Relaxed structures from a DFT study of the etch step *SnF2 + *O + HF(g) + HF(g) → *SnF2-F + *O-H + HF(g) (HF splitting its H-F bond over SnF2 and O, with a second HF as the proton's relay) on fluorinated rutile SnO2(110), with 4.7 terminal F and 4.7 bridging F per nm²

They can include metastable forms, forms that only their symmetry keeps from distorting, and reference structures, such as a clean host or a free molecule. Many lattices were held, and may come from another functional. Learned potentials proposed many of the starting structures, and made any amorphous part.

A slab (25 F, 1 H, 84 O and 48 Sn atoms), relaxed in r2SCAN+rVV10 with the first 78 atoms held:
158
Lattice="11.7086 0 0 4.0184 10.9974 0 0 0 30" pbc="T T F"
F 2.622 1.834 6.001
F 5.241 3.667 6.001
F 7.865 5.499 6.001
F 10.487 7.33 6.001
F 13.108 9.16 6
F 4.019 10.996 6
F 7.162 0.92 6.77
F 9.783 2.751 6.77
F 12.404 4.586 6.769
F 3.317 6.419 6.77
F 5.939 8.251 6.77
F 8.559 10.085 6.769
Sn 11.705 0.003 7.896
Sn 2.618 1.837 7.897
Sn 5.239 3.67 7.898
Sn 7.86 5.502 7.898
Sn 10.481 7.336 7.897
Sn 13.102 9.168 7.897
O 9.626 0.187 8.003
O 4.697 1.655 8.011
O 12.247 2.02 8.004
O 7.318 3.487 8.01
O 3.159 3.853 8.006
O 9.939 5.321 8.011
O 5.781 5.686 8.006
O 12.56 7.154 8.012
O 8.402 7.519 8.005
O 3.473 8.987 8.01
O 11.023 9.352 8.005
O 6.094 10.82 8.011
Sn 5.851 0.004 8.1
Sn 8.472 1.837 8.101
Sn 11.093 3.67 8.098
Sn 13.714 5.503 8.1
Sn 4.627 7.336 8.1
Sn 7.248 9.169 8.099
O 7.161 0.921 9.353
O 9.782 2.755 9.352
O 12.402 4.587 9.352
O 3.316 6.42 9.352
O 5.937 8.254 9.352
O 8.558 10.087 9.352
O 11.704 0.006 9.982
O 2.617 1.838 9.983
O 5.239 3.671 9.983
O 7.86 5.503 9.983
O 10.481 7.336 9.983
O 13.102 9.17 9.983
Sn 1.308 0.92 11.277
Sn 3.929 2.753 11.277
Sn 6.55 4.586 11.278
Sn 9.171 6.419 11.278
Sn 11.792 8.252 11.277
Sn 14.413 10.085 11.277
O 9.217 0.772 11.363
Sn 7.162 0.921 11.416
O 5.106 1.071 11.364
O 11.839 2.604 11.364
Sn 9.783 2.753 11.415
O 7.727 2.903 11.363
O 2.751 4.437 11.364
Sn 12.404 4.586 11.414
O 10.348 4.736 11.364
O 5.373 6.27 11.362
Sn 3.317 6.42 11.415
O 12.969 6.569 11.362
O 7.994 8.103 11.363
Sn 5.938 8.252 11.415
O 3.882 8.402 11.363
O 10.614 9.936 11.362
Sn 8.559 10.085 11.415
O 6.503 10.235 11.362
O 11.706 0.004 12.594
O 2.618 1.837 12.595
O 5.239 3.671 12.595
O 7.86 5.504 12.595
O 10.482 7.336 12.595
O 13.102 9.169 12.594
O 7.165 0.924 13.456
O 9.786 2.756 13.459
O 12.405 4.585 13.46
O 3.319 6.419 13.461
O 5.934 8.249 13.459
O 8.558 10.086 13.454
Sn 11.706 0.005 14.634
Sn 2.618 1.836 14.635
Sn 5.241 3.67 14.636
Sn 7.86 5.504 14.632
Sn 10.487 7.339 14.643
Sn 13.1 9.166 14.646
O 9.65 0.151 14.698
O 4.675 1.687 14.687
O 12.272 1.987 14.69
O 7.297 3.521 14.685
O 3.185 3.819 14.694
O 9.917 5.356 14.701
O 5.804 5.653 14.69
O 12.54 7.184 14.68
O 8.428 7.486 14.694
O 3.449 9.02 14.699
O 11.046 9.322 14.678
O 6.072 10.851 14.684
Sn 5.853 0.005 14.769
Sn 8.476 1.839 14.778
Sn 11.096 3.672 14.786
Sn 13.716 5.503 14.783
Sn 4.625 7.335 14.789
Sn 7.247 9.166 14.77
O 7.16 0.924 16.071
O 9.788 2.745 16.078
O 12.408 4.589 16.085
O 3.314 6.42 16.087
O 5.943 8.257 16.081
O 8.555 10.088 16.063
O 0.012 0.002 16.702
O 2.618 1.831 16.704
O 5.244 3.668 16.704
O 7.851 5.502 16.695
O 10.503 7.353 16.714
O 13.087 9.153 16.718
Sn 9.176 6.41 17.927
Sn 14.419 10.079 17.94
Sn 1.312 0.919 17.97
O 5.075 1.096 18.044
Sn 3.928 2.755 17.954
O 7.71 2.938 18.046
Sn 6.552 4.584 17.967
O 10.328 4.754 18.037
Sn 11.79 8.258 18.039
O 10.635 9.911 18.035
O 9.238 0.734 18.059
O 11.867 2.567 18.061
O 2.775 4.405 18.059
O 5.4 6.234 18.06
O 12.948 6.602 18.09
O 8.027 8.075 18.053
O 3.875 8.431 18.054
Sn 8.562 10.084 18.14
O 6.495 10.268 18.089
Sn 7.163 0.926 18.157
Sn 9.788 2.747 18.171
Sn 12.404 4.586 18.18
Sn 3.318 6.42 18.183
Sn 5.946 8.244 18.173
F 2.631 1.833 19.303
F 5.238 3.664 19.297
F 7.869 5.509 19.286
F 10.462 7.253 19.291
F 13.169 9.162 19.302
F 4.017 10.996 19.292
F 7.092 0.987 20.06
F 9.784 2.751 20.075
F 12.412 4.557 20.084
F 3.356 6.41 20.087
F 5.982 8.252 20.078
F 8.661 10.077 20.074
F 11.026 9.243 20.824
H 10.187 9.664 20.767

A slab (25 F, 1 H, 84 O and 48 Sn atoms), relaxed in r2SCAN+rVV10 with the first 78 atoms held:
158
Lattice="11.7086 0 0 4.0184 10.9974 0 0 0 30" pbc="T T F"
F 2.622 1.834 6.001
F 5.241 3.667 6.001
F 7.865 5.499 6.001
F 10.487 7.33 6.001
F 13.108 9.16 6.001
F 4.019 10.996 6
F 7.162 0.92 6.77
F 9.783 2.751 6.77
F 12.404 4.586 6.769
F 3.317 6.419 6.77
F 5.939 8.251 6.77
F 8.559 10.084 6.769
Sn 11.705 0.003 7.896
Sn 2.618 1.837 7.897
Sn 5.239 3.67 7.898
Sn 7.86 5.502 7.898
Sn 10.481 7.336 7.897
Sn 13.102 9.168 7.897
O 9.626 0.186 8.003
O 4.697 1.655 8.011
O 12.247 2.019 8.004
O 7.318 3.487 8.01
O 3.16 3.853 8.006
O 9.939 5.321 8.011
O 5.781 5.686 8.006
O 12.56 7.154 8.012
O 8.402 7.519 8.005
O 3.473 8.987 8.01
O 11.023 9.352 8.005
O 6.094 10.82 8.011
Sn 5.851 0.004 8.1
Sn 8.472 1.837 8.1
Sn 11.093 3.67 8.098
Sn 13.714 5.503 8.1
Sn 4.627 7.336 8.1
Sn 7.248 9.169 8.099
O 7.161 0.921 9.353
O 9.782 2.755 9.352
O 12.402 4.587 9.352
O 3.316 6.42 9.352
O 5.937 8.254 9.352
O 8.558 10.087 9.352
O 11.704 0.006 9.982
O 2.617 1.838 9.983
O 5.239 3.671 9.984
O 7.86 5.503 9.984
O 10.481 7.336 9.983
O 13.102 9.17 9.983
Sn 1.308 0.92 11.277
Sn 3.929 2.753 11.277
Sn 6.55 4.586 11.278
Sn 9.171 6.419 11.278
Sn 11.792 8.252 11.277
Sn 14.413 10.085 11.277
O 9.217 0.772 11.363
Sn 7.162 0.921 11.416
O 5.106 1.07 11.364
O 11.839 2.604 11.364
Sn 9.783 2.753 11.415
O 7.727 2.903 11.363
O 2.751 4.437 11.364
Sn 12.404 4.586 11.414
O 10.348 4.736 11.364
O 5.373 6.27 11.362
Sn 3.317 6.42 11.415
O 12.969 6.569 11.362
O 7.994 8.103 11.363
Sn 5.938 8.252 11.415
O 3.882 8.402 11.363
O 10.614 9.936 11.362
Sn 8.559 10.085 11.415
O 6.503 10.235 11.362
O 11.706 0.004 12.594
O 2.618 1.837 12.595
O 5.239 3.67 12.595
O 7.86 5.504 12.595
O 10.482 7.336 12.595
O 13.102 9.169 12.594
O 7.161 0.924 13.462
O 9.777 2.752 13.459
O 12.403 4.586 13.453
O 3.321 6.422 13.455
O 5.941 8.256 13.459
O 8.557 10.088 13.461
Sn 11.706 0.006 14.634
Sn 2.617 1.838 14.635
Sn 5.24 3.672 14.636
Sn 7.86 5.504 14.631
Sn 10.486 7.341 14.645
Sn 13.098 9.168 14.647
O 9.649 0.154 14.7
O 4.673 1.69 14.694
O 12.269 1.989 14.684
O 7.295 3.521 14.689
O 3.183 3.821 14.687
O 9.917 5.357 14.694
O 5.805 5.655 14.685
O 12.541 7.185 14.678
O 8.428 7.487 14.702
O 3.447 9.022 14.699
O 11.045 9.323 14.68
O 6.071 10.854 14.69
Sn 5.851 0.006 14.784
Sn 8.47 1.837 14.79
Sn 11.09 3.67 14.769
Sn 13.716 5.505 14.768
Sn 4.63 7.34 14.777
Sn 7.251 9.172 14.787
O 7.16 0.919 16.089
O 9.789 2.757 16.081
O 12.406 4.581 16.062
O 3.319 6.416 16.07
O 5.931 8.261 16.078
O 8.562 10.09 16.086
O 11.708 0.021 16.701
O 2.612 1.839 16.705
O 5.239 3.675 16.704
O 7.855 5.494 16.694
O 10.506 7.352 16.716
O 13.08 9.16 16.72
Sn 9.164 6.427 17.925
Sn 14.41 10.092 17.938
Sn 1.309 0.925 17.971
Sn 3.93 2.751 17.954
O 2.765 4.399 18.045
Sn 6.549 4.589 17.967
O 5.4 6.242 18.046
O 12.954 6.597 18.032
O 8.002 8.078 18.036
Sn 11.798 8.247 18.048
O 9.243 0.756 18.055
O 5.084 1.103 18.061
O 11.869 2.585 18.092
O 7.702 2.941 18.061
Sn 12.404 4.589 18.138
O 10.334 4.776 18.05
O 3.854 8.434 18.056
O 10.64 9.903 18.096
O 6.478 10.274 18.061
Sn 7.164 0.921 18.185
Sn 9.778 2.764 18.173
Sn 3.323 6.417 18.155
Sn 5.933 8.26 18.171
Sn 8.559 10.084 18.182
F 11.701 0.007 19.291
F 2.62 1.85 19.304
F 5.232 3.672 19.297
F 7.87 5.509 19.285
F 10.39 7.347 19.292
F 13.121 9.24 19.303
F 7.166 0.964 20.089
F 9.797 2.799 20.078
F 12.423 4.698 20.073
F 3.351 6.334 20.059
F 5.934 8.254 20.075
F 8.531 10.103 20.087
H 12.55 6.276 20.746
F 12.451 7.21 20.798

A slab (25 F, 1 H, 84 O and 48 Sn atoms), relaxed in r2SCAN+rVV10 with the first 78 atoms held:
158
Lattice="11.7086 0 0 4.0184 10.9974 0 0 0 30" pbc="T T F"
F 2.622 1.834 6.001
F 5.241 3.667 6.001
F 7.865 5.499 6.001
F 10.487 7.33 6.001
F 13.108 9.16 6
F 4.019 10.996 6
F 7.162 0.92 6.77
F 9.783 2.751 6.77
F 12.404 4.586 6.769
F 3.317 6.419 6.77
F 5.939 8.251 6.77
F 8.559 10.085 6.769
Sn 11.705 0.003 7.896
Sn 2.618 1.837 7.897
Sn 5.239 3.67 7.898
Sn 7.86 5.502 7.898
Sn 10.481 7.336 7.897
Sn 13.102 9.168 7.897
O 9.626 0.187 8.003
O 4.697 1.655 8.011
O 12.247 2.02 8.004
O 7.318 3.487 8.01
O 3.159 3.853 8.006
O 9.939 5.321 8.011
O 5.781 5.686 8.006
O 12.56 7.154 8.012
O 8.402 7.519 8.005
O 3.473 8.987 8.01
O 11.023 9.352 8.005
O 6.094 10.82 8.011
Sn 5.851 0.004 8.1
Sn 8.472 1.837 8.101
Sn 11.093 3.67 8.098
Sn 13.714 5.503 8.1
Sn 4.627 7.336 8.1
Sn 7.248 9.169 8.099
O 7.161 0.921 9.353
O 9.782 2.755 9.352
O 12.402 4.587 9.352
O 3.316 6.42 9.352
O 5.937 8.254 9.352
O 8.558 10.087 9.352
O 11.704 0.006 9.982
O 2.617 1.838 9.983
O 5.239 3.671 9.983
O 7.86 5.503 9.983
O 10.481 7.336 9.983
O 13.102 9.17 9.983
Sn 1.308 0.92 11.277
Sn 3.929 2.753 11.277
Sn 6.55 4.586 11.278
Sn 9.171 6.419 11.278
Sn 11.792 8.252 11.277
Sn 14.413 10.085 11.277
O 9.217 0.772 11.363
Sn 7.162 0.921 11.416
O 5.106 1.071 11.364
O 11.839 2.604 11.364
Sn 9.783 2.753 11.415
O 7.727 2.903 11.363
O 2.751 4.437 11.364
Sn 12.404 4.586 11.414
O 10.348 4.736 11.364
O 5.373 6.27 11.362
Sn 3.317 6.42 11.415
O 12.969 6.569 11.362
O 7.994 8.103 11.363
Sn 5.938 8.252 11.415
O 3.882 8.402 11.363
O 10.614 9.936 11.362
Sn 8.559 10.085 11.415
O 6.503 10.235 11.362
O 11.706 0.004 12.594
O 2.618 1.837 12.595
O 5.239 3.671 12.595
O 7.86 5.504 12.595
O 10.482 7.336 12.595
O 13.102 9.169 12.594
O 12.406 4.595 13.447
O 3.31 6.422 13.447
O 7.165 0.939 13.459
O 9.775 2.756 13.452
O 5.939 8.261 13.451
O 8.542 10.089 13.458
Sn 11.704 0.001 14.625
Sn 2.608 1.846 14.631
Sn 5.237 3.682 14.632
Sn 7.865 5.505 14.625
O 11.034 9.339 14.648
Sn 5.842 0.019 14.739
O 9.638 0.152 14.723
O 4.67 1.695 14.691
O 12.262 1.983 14.664
O 7.293 3.518 14.691
O 3.184 3.821 14.677
O 9.924 5.38 14.718
O 5.812 5.66 14.665
O 12.538 7.187 14.686
Sn 10.494 7.358 14.685
O 8.432 7.497 14.724
O 3.425 9.022 14.718
Sn 13.08 9.166 14.685
O 6.076 10.855 14.69
Sn 8.475 1.842 14.787
Sn 11.093 3.678 14.751
Sn 13.714 5.506 14.782
Sn 4.622 7.34 14.752
Sn 7.244 9.169 14.786
O 12.419 4.536 16.042
O 3.361 6.39 16.042
O 7.145 0.891 16.081
O 9.767 2.806 16.053
O 5.897 8.286 16.053
O 8.595 10.092 16.08
O 11.703 0.041 16.677
O 2.618 1.827 16.696
O 5.252 3.669 16.697
O 7.83 5.52 16.678
O 10.524 7.47 16.795
O 12.966 9.178 16.796
O 13.003 6.525 17.794
O 9.221 0.862 17.943
Sn 3.929 2.755 17.941
Sn 9.123 6.486 17.888
O 7.911 8.133 17.945
Sn 14.371 10.156 17.889
Sn 1.269 0.973 17.961
O 5.093 1.092 18.035
O 11.84 2.608 18.028
O 2.79 4.386 18.028
Sn 6.517 4.642 17.962
O 10.327 4.836 18.013
O 5.373 6.273 18.029
O 3.799 8.458 18.013
Sn 7.179 1.043 18.129
Sn 9.777 2.847 18.142
O 7.688 3.016 18.056
Sn 12.414 4.595 18.131
Sn 3.309 6.415 18.132
Sn 5.856 8.292 18.143
Sn 8.441 10.114 18.129
O 6.413 10.312 18.053
Sn 11.882 8.128 18.299
O 10.647 9.893 18.457
F 11.667 0.066 19.26
F 2.629 1.836 19.288
F 5.239 3.662 19.289
F 7.82 5.563 19.26
F 10.057 7.416 19.347
F 13.176 9.601 19.347
H 10.56 10.019 19.44
F 7.121 0.892 20.04
F 9.742 2.786 20.045
F 12.433 4.551 20.03
F 3.351 6.39 20.031
F 5.929 8.312 20.046
F 8.602 10.12 20.04
F 12.287 7.554 20.089
